Computed values

Task: estimate the r2SCAN result for matlockite (PbClF) in P4/nmm.
Answer: bulk over shear modulus 2.59, longitudinal sound speed 3.41 km/s, transverse sound speed 1.72 km/s, mean sound speed 1.93 km/s, Debye temperature 210 K and minimum lattice thermal conductivity 0.51 W/(m K)

Q: What does r2SCAN+rVV10 give for C₁₂H₁₈Au₂CuN₆ in P2₁?
A: The bulk over shear modulus is 2.34, the longitudinal sound speed is 2.62 km/s, the transverse sound speed is 1.37 km/s, the mean sound speed is 1.53 km/s, the Debye temperature is 208 K and the minimum lattice thermal conductivity is 0.62 W/(m K).

Task: estimate the r2SCAN+U result for CeMn3Cr4O12 in Im-3.
Answer: bulk over shear modulus 1.91, longitudinal sound speed 8.04 km/s, transverse sound speed 4.46 km/s, mean sound speed 4.97 km/s, Debye temperature 683 K and minimum lattice thermal conductivity 2.0 W/(m K)

Task: estimate the r2SCAN result for La3Fe2Cu2Si4 in Immm (remark: metallic, and in good metals electrons carry most of the heat).
Answer: bulk over shear modulus 1.71, longitudinal sound speed 5.25 km/s, transverse sound speed 3.01 km/s, mean sound speed 3.34 km/s, Debye temperature 370 K and minimum lattice thermal conductivity 0.87 W/(m K)

Q: What does r2SCAN give for Ba2CuZn2P3 in P63/mmc?
A: The bulk over shear modulus is 1.51, the longitudinal sound speed is 4.85 km/s, the transverse sound speed is 2.87 km/s, the mean sound speed is 3.18 km/s, the Debye temperature is 335 K and the minimum lattice thermal conductivity is 0.74 W/(m K).

Task: estimate the r2SCAN+rVV10 result for Sb₂Si₃O₉ in P6₃/m.
Answer: bulk over shear modulus 1.17, longitudinal sound speed 5.09 km/s, transverse sound speed 3.22 km/s, mean sound speed 3.54 km/s, Debye temperature 444 K and minimum lattice thermal conductivity 1.1 W/(m K)

Q: What does r2SCAN give for ScAlO3 in R-3?
A: The bulk over shear modulus is 2.04, the longitudinal sound speed is 9.50 km/s, the transverse sound speed is 5.18 km/s, the mean sound speed is 5.77 km/s, the Debye temperature is 797 K and the minimum lattice thermal conductivity is 2.4 W/(m K).
Measurements on ScAlO3 (perovskite, Pnma) find a longitudinal speed of sound of 10.08 km/s (isotropic aggregate value) and a transverse speed of sound of 5.72 km/s (isotropic aggregate).

Task: estimate the r2SCAN result for the Ta-Nb-Ru compound Ta₅Nb₄Ru in P4/mmm (remark: metallic, and in good metals electrons carry most of the heat).
Answer: bulk over shear modulus 3.49, longitudinal sound speed 4.64 km/s, transverse sound speed 2.11 km/s, mean sound speed 2.38 km/s, Debye temperature 273 K and minimum lattice thermal conductivity 0.73 W/(m K)

Q: What does r2SCAN give for the La-Hf-Ir-Al compound LaHfIr₂Al in I-4m2 (remark: metallic, and in good metals electrons carry most of the heat)?
A: The bulk over shear modulus is 8.08, the longitudinal sound speed is 3.69 km/s, the transverse sound speed is 1.20 km/s, the mean sound speed is 1.37 km/s, the Debye temperature is 149 K and the minimum lattice thermal conductivity is 0.45 W/(m K).

Q: What does r2SCAN give for TaNbAuC in R3m (remark: metallic, and in good metals electrons carry most of the heat)?
A: The bulk over shear modulus is 2.85, the longitudinal sound speed is 4.83 km/s, the transverse sound speed is 2.36 km/s, the mean sound speed is 2.65 km/s, the Debye temperature is 321 K and the minimum lattice thermal conductivity is 0.88 W/(m K).

Task: estimate the r2SCAN result for the Ta-W-Mo compound Ta₅W₆Mo in Immm (remark: metallic, and in good metals electrons carry most of the heat).
Answer: bulk over shear modulus 2.86, longitudinal sound speed 4.70 km/s, transverse sound speed 2.29 km/s, mean sound speed 2.58 km/s, Debye temperature 301 K and minimum lattice thermal conductivity 0.79 W/(m K)

Task: estimate the r2SCAN result for the magnesium zirconium tantalum nitride Mg₃Zr₂TaN₆ in C2/m (remark: metallic, and in good metals electrons carry most of the heat).
Answer: bulk over shear modulus 1.40, longitudinal sound speed 7.80 km/s, transverse sound speed 4.71 km/s, mean sound speed 5.21 km/s, Debye temperature 696 K and minimum lattice thermal conductivity 1.9 W/(m K)

Q: What does r2SCAN give for the Y-Ni-Zn compound Y₈NiZn₂ in C2/m (remark: metallic, and in good metals electrons carry most of the heat)?
A: The bulk over shear modulus is 2.45, the longitudinal sound speed is 3.94 km/s, the transverse sound speed is 2.03 km/s, the mean sound speed is 2.27 km/s, the Debye temperature is 226 K and the minimum lattice thermal conductivity is 0.50 W/(m K).

Q: What does r2SCAN give for Ni6BAs2 in P-62m (remark: metallic, and in good metals electrons carry most of the heat)?
A: The bulk over shear modulus is 2.68, the longitudinal sound speed is 5.87 km/s, the transverse sound speed is 2.93 km/s, the mean sound speed is 3.29 km/s, the Debye temperature is 442 K and the minimum lattice thermal conductivity is 1.3 W/(m K).

Task: estimate the r2SCAN result for the Zr-Ni-Ir-Al compound Zr₃NiIr₂Al₃ in P-62m (remark: metallic, and in good metals electrons carry most of the heat).
Answer: bulk over shear modulus 2.42, longitudinal sound speed 5.44 km/s, transverse sound speed 2.81 km/s, mean sound speed 3.14 km/s, Debye temperature 365 K and minimum lattice thermal conductivity 0.94 W/(m K)

Q: What does r2SCAN give for the strontium magnesium zinc fluoride SrMgZnF₆ in P-31c?
A: The bulk over shear modulus is 2.50, the longitudinal sound speed is 5.43 km/s, the transverse sound speed is 2.77 km/s, the mean sound speed is 3.11 km/s, the Debye temperature is 385 K and the minimum lattice thermal conductivity is 1.1 W/(m K).

Q: What does r2SCAN+U give for the barium cobalt tin oxide BaCo₂Sn₂O₇ in C2/m?
A: The bulk over shear modulus is 1.97, the longitudinal sound speed is 6.32 km/s, the transverse sound speed is 3.48 km/s, the mean sound speed is 3.88 km/s, the Debye temperature is 498 K and the minimum lattice thermal conductivity is 1.4 W/(m K).

Q: What does r2SCAN give for the Fe-Ir compound FeIr₃ in Pmmm (remark: metallic, and in good metals electrons carry most of the heat)?
A: The bulk over shear modulus is 1.97, the longitudinal sound speed is 5.19 km/s, the transverse sound speed is 2.86 km/s, the mean sound speed is 3.18 km/s, the Debye temperature is 395 K and the minimum lattice thermal conductivity is 1.1 W/(m K).

Task: estimate the r2SCAN result for the zirconium platinum germanide Zr₂Pt₂Ge in P4/mbm (remark: metallic, and in good metals electrons carry most of the heat).
Answer: bulk over shear modulus 3.93, longitudinal sound speed 4.37 km/s, transverse sound speed 1.90 km/s, mean sound speed 2.15 km/s, Debye temperature 241 K and minimum lattice thermal conductivity 0.64 W/(m K)

Q: What does r2SCAN give for the Sc-Cu-Zn compound Sc₅Cu₄Zn in P4/mmm (remark: metallic, and in good metals electrons carry most of the heat)?
A: The bulk over shear modulus is 2.03, the longitudinal sound speed is 5.42 km/s, the transverse sound speed is 2.95 km/s, the mean sound speed is 3.30 km/s, the Debye temperature is 380 K and the minimum lattice thermal conductivity is 0.94 W/(m K).

Task: estimate the r2SCAN result for the Hf-Fe-Co compound Hf₂Fe₃Co in R-3m (remark: metallic, and in good metals electrons carry most of the heat).
Answer: bulk over shear modulus 1.84, longitudinal sound speed 4.98 km/s, transverse sound speed 2.80 km/s, mean sound speed 3.11 km/s, Debye temperature 381 K and minimum lattice thermal conductivity 1.0 W/(m K)

Task: estimate the r2SCAN result for Cs₂Li₂GeO₄ in P-1.
Answer: bulk over shear modulus 1.98, longitudinal sound speed 3.81 km/s, transverse sound speed 2.10 km/s, mean sound speed 2.34 km/s, Debye temperature 272 K and minimum lattice thermal conductivity 0.68 W/(m K)

Q: What does r2SCAN+U give for Li₂MnSiO₄ in Pc?
A: The bulk over shear modulus is 2.10, the longitudinal sound speed is 6.79 km/s, the transverse sound speed is 3.67 km/s, the mean sound speed is 4.09 km/s, the Debye temperature is 554 K and the minimum lattice thermal conductivity is 1.6 W/(m K).

Task: estimate the r2SCAN result for the La-Ni-Al compound La₈NiAl₂ in C2/m (remark: metallic, and in good metals electrons carry most of the heat).
Answer: bulk over shear modulus 2.37, longitudinal sound speed 3.25 km/s, transverse sound speed 1.69 km/s, mean sound speed 1.89 km/s, Debye temperature 181 K and minimum lattice thermal conductivity 0.38 W/(m K)

Q: What does r2SCAN give for the Y-In compound Y₃In in P6₃/mmc (remark: metallic, and in good metals electrons carry most of the heat)?
A: The bulk over shear modulus is 1.68, the longitudinal sound speed is 4.09 km/s, the transverse sound speed is 2.35 km/s, the mean sound speed is 2.61 km/s, the Debye temperature is 253 K and the minimum lattice thermal conductivity is 0.52 W/(m K).

Task: estimate the r2SCAN result for La3Sc2Ga3O12 in Ia-3d.
Answer: bulk over shear modulus 2.04, longitudinal sound speed 6.66 km/s, transverse sound speed 3.63 km/s, mean sound speed 4.05 km/s, Debye temperature 509 K and minimum lattice thermal conductivity 1.4 W/(m K)

Task: estimate the r2SCAN result for the rubidium nickel selenide Rb₂Ni₃Se₄ in Fddd.
Answer: bulk over shear modulus 2.22, longitudinal sound speed 2.83 km/s, transverse sound speed 1.50 km/s, mean sound speed 1.68 km/s, Debye temperature 171 K and minimum lattice thermal conductivity 0.38 W/(m K)

Q: What does r2SCAN give for the Y-Au-Sn compound Y₄Au₃Sn in Pmm2 (remark: metallic, and in good metals electrons carry most of the heat)?
A: The bulk over shear modulus is 3.34, the longitudinal sound speed is 3.57 km/s, the transverse sound speed is 1.65 km/s, the mean sound speed is 1.86 km/s, the Debye temperature is 190 K and the minimum lattice thermal conductivity is 0.45 W/(m K).

Q: What does r2SCAN give for ZnInGaSeS₃ in P1?
A: The bulk over shear modulus is 1.80, the longitudinal sound speed is 4.19 km/s, the transverse sound speed is 2.37 km/s, the mean sound speed is 2.63 km/s, the Debye temperature is 273 K and the minimum lattice thermal conductivity is 0.60 W/(m K).

Task: estimate the r2SCAN result for the strontium magnesium gallium silicide SrMgGa₂Si in Imm2 (remark: metallic, and in good metals electrons carry most of the heat).
Answer: bulk over shear modulus 1.67, longitudinal sound speed 4.77 km/s, transverse sound speed 2.75 km/s, mean sound speed 3.06 km/s, Debye temperature 327 K and minimum lattice thermal conductivity 0.74 W/(m K)

Task: estimate the r2SCAN result for the lanthanum tin silicide La₅Sn₂Si in Pbam (remark: metallic, and in good metals electrons carry most of the heat).
Answer: bulk over shear modulus 1.97, longitudinal sound speed 3.68 km/s, transverse sound speed 2.02 km/s, mean sound speed 2.26 km/s, Debye temperature 209 K and minimum lattice thermal conductivity 0.41 W/(m K)

Task: estimate the r2SCAN+rVV10 result for GeSe in R-3m.
Answer: bulk over shear modulus 1.50, longitudinal sound speed 3.41 km/s, transverse sound speed 2.03 km/s, mean sound speed 2.25 km/s, Debye temperature 233 K and minimum lattice thermal conductivity 0.50 W/(m K)